First-principles data

Crystal & Symmetry & Method & Formation energy [eV/atom] \\
\hline
ScAlN2 & Pmc21 & PBEsol & -1.60 \\